{"formula": "ScCrFeCoO6", "sg": "R3", "case": "+1.5% shear strain between [1-100] and [0001]", "xc": "GGA-PBEsol", "net magnetization [μ_B/atom]": 0.8}
{"formula": "Al3B3N5P", "sg": "No. 156", "xc": "TPSS", "remark": "doubtful: it includes the strain energy of another functional's geometry", "formation energy [eV per atom]": -0.3}
{"formula": "CuIr2FeTi4", "sg": "No. 166", "xc": "MACE-MPA-0 (machine-learned potential)", "remark": "without LO-TO splitting", "highest optical phonon frequency at Γ [1/cm]": 261}
{"formula": "tetragonal hafnium oxide", "experiment": "HfO2 (phase not stated): electronic permittivity = 4 (refractive index squared), refractive index = 2.122 (at 589 nm)", "xc": "GGA-PBEsol", "lowest q = 0 optical phonon frequency ν_opt (minus sign if imaginary) [1/cm]": 101.2, "mean electronic dielectric constant ε_∞": 5.030, "directionally averaged long-wavelength refractive index": 2.243, "signed birefringence (n_ε − n_ω)": -0.094}
{"formula": "Pb2SSe", "sg": "No. 166", "case": "under an applied pressure of 0.5 GPa", "xc": "GGA-PBEsol", "length of lattice vector a [Å]": 4.232, "unit cell dimension c [Å]": 20.72, "density [g/cc]": 8.143, "mean nearest-neighbour distance [Å]": 2.973, "mean Pb-site bond distance (CN = 6) [Å]": 2.993}
{"formula": "HfAl2SrO6", "sg": "No. 155", "case": "under an applied pressure of 4.5 GPa", "xc": "GGA-PBEsol", "length of lattice vector a [Å]": 5.218, "unit cell dimension c [Å]": 12.60, "density [g/cc]": 6.975, "mean nearest-neighbour distance [Å]": 1.939, "shortest O–neighbor distance in the first coordination shell [Å]": 1.841, "longest center-to-vertex distance in the O coordination polyhedron [Å]": 2.047}
{"formula": "titanium dioxide (TiO2)", "sg": "No. 62", "experiment": "TiO2 (rutile, P42/mnm): formation enthalpy = -944.75 kJ/mol (298.15 K, oxygen combustion calorimetry)", "xc": "GGA-PBEsol", "formation energy [eV per atom]": -3.1}
{"formula": "VHfS2Se2", "case": "freestanding sheet", "xc": "revPBE", "DOS within ~0.2 eV of E_F [states/eV per atom]": 0.404, "spin polarization near E_F [%]": 78.44, "maximum local spin moment [μB]": 1.097}